Co2NiIn3 [P-3m1] by PET-OMat-S (machine-learned potential) => GH 40.26 GPa, Young's modulus (Voigt–Reuss–Hill average) 108.3 GPa, single-crystal elastic constant C11 188.7 GPa, single-crystal elastic constant C12 87.50 GPa, single-crystal elastic constant C13 71.96 GPa, single-crystal elastic constant C33 205.9 GPa
rhombohedral Al2Ga2AsSb3 [R3m, rhombohedral] by GGA-PBEsol => GH 32.19 GPa, Young's modulus (Voigt–Reuss–Hill average) 81.13 GPa, single-crystal elastic constant C11 104.9 GPa, single-crystal elastic constant C12 34.67 GPa, single-crystal elastic constant C13 29.02 GPa
monoclinic Ga4ScYN6 [Cm, monoclinic] by SevenNet-l3i5 (machine-learned potential) => GH 58.62 GPa, Young's modulus (Voigt–Reuss–Hill average) 155.6 GPa, Voigt-Reuss-Hill Poisson ratio ν_VRH 0.327, longitudinal sound velocity vl (polycrystalline) 6.595 km/s, aggregate shear-wave velocity VS 3.344 km/s, Debye temperature from elastic constants 473.2 K
trigonal AlGa2P2Sb [P3m1, trigonal] by r²SCAN => GH 45.37 GPa, Young's modulus (Voigt–Reuss–Hill average) 113.0 GPa, single-crystal elastic constant C11 140.3 GPa, single-crystal elastic constant C12 43.47 GPa, single-crystal elastic constant C13 34.54 GPa
rhombohedral Bi2LiNaO6 [R3, rhombohedral] by GGA-PBE => GH 56.09 GPa, Young's modulus (Voigt–Reuss–Hill average) 138.2 GPa, single-crystal elastic constant C11 154.1 GPa, single-crystal elastic constant C12 45.77 GPa, single-crystal elastic constant C13 55.75 GPa
trigonal K2BaS2 [P-3m1, trigonal] by PBE+D3(BJ) => GH 14.14 GPa, Young's modulus (Voigt–Reuss–Hill average) 36.27 GPa, single-crystal elastic constant C11 47.83 GPa, single-crystal elastic constant C12 19.48 GPa, single-crystal elastic constant C13 20.32 GPa
LuAl3O6 [R3] by MACE-MPA-0 (machine-learned potential) => GH 101.2 GPa, Young's modulus (Voigt–Reuss–Hill average) 258.2 GPa, single-crystal elastic constant C11 368.9 GPa, single-crystal elastic constant C12 161.2 GPa, single-crystal elastic constant C13 97.53 GPa, single-crystal elastic constant C33 303.0 GPa
rock salt ZnTe [Fm-3m, cubic] by CHGNet 0.3.0 (machine-learned potential) => GH 10.34 GPa, Young's modulus (Voigt–Reuss–Hill average) 28.78 GPa, single-crystal elastic constant C11 55.34 GPa, single-crystal elastic constant C12 38.82 GPa, single-crystal elastic constant C44 12.02 GPa, Voigt-Reuss-Hill Poisson ratio ν_VRH 0.392 [experiment: ZnTe (F-43m): shear modulus = 23.5 GPa, Young's modulus = 60 GPa (polycrystal, 298 K), Poisson's ratio = 0.3]
trigonal Al2NbTi3C2 [P-3m1, trigonal], P-3m1 atomic arrangement with 17% mixed pairs by SevenNet-l3i5 (machine-learned potential) => GH 70.64 GPa, Young's modulus (Voigt–Reuss–Hill average) 182.3 GPa, highest zone-center phonon frequency of the computed cell 548.5 cm-1, relative energy vs. P3m1 ordering -0.260 meV atom⁻¹
trigonal CrW3B8 [P3m1, trigonal] by SevenNet-l3i5 (machine-learned potential) => GH 123.9 GPa, Young's modulus (Voigt–Reuss–Hill average) 329.5 GPa, single-crystal elastic constant C11 488.6 GPa, single-crystal elastic constant C12 235.9 GPa, single-crystal elastic constant C13 230.7 GPa, single-crystal elastic constant C33 533.1 GPa
rhombohedral Ga5PAsSb3 [R3m, rhombohedral] by PET-OMat-S (machine-learned potential) => GH 30.94 GPa, Young's modulus (Voigt–Reuss–Hill average) 77.14 GPa, single-crystal elastic constant C11 96.23 GPa, single-crystal elastic constant C12 31.20 GPa, single-crystal elastic constant C13 23.74 GPa, single-crystal elastic constant C33 107.1 GPa
rhombohedral CuAg3Br4 [R-3m, rhombohedral] by GFN1-xTB (tight binding) => GH 11.61 GPa, Young's modulus (Voigt–Reuss–Hill average) 32.65 GPa, single-crystal elastic constant C11 70.34 GPa, single-crystal elastic constant C12 45.52 GPa, single-crystal elastic constant C13 54.65 GPa
CdCu4S5 [R3m] by PET-MAD-S 1.6 (machine-learned potential) => GH 18.80 GPa, Young's modulus (Voigt–Reuss–Hill average) 52.38 GPa, single-crystal elastic constant C11 105.0 GPa, single-crystal elastic constant C12 67.54 GPa, single-crystal elastic constant C13 64.16 GPa, single-crystal elastic constant C33 134.6 GPa
rhombohedral Al2GaInO6 [R3, rhombohedral] by GGA-PBEsol => GH 108.9 GPa, Young's modulus (Voigt–Reuss–Hill average) 277.7 GPa, single-crystal elastic constant C11 395.0 GPa, single-crystal elastic constant C12 162.7 GPa, single-crystal elastic constant C13 109.4 GPa
tetragonal PtRb2H4 [I4/mmm, tetragonal] by GGA-PBEsol => GH 7.09 GPa, Young's modulus (Voigt–Reuss–Hill average) 18.50 GPa, single-crystal elastic constant C11 21.48 GPa, single-crystal elastic constant C12 11.15 GPa, single-crystal elastic constant C13 11.73 GPa
orthorhombic Al2PtTi3Hf3 [Amm2, orthorhombic] by MACE-MPA-0 (machine-learned potential) => GH 50.46 GPa, Young's modulus (Voigt–Reuss–Hill average) 134.2 GPa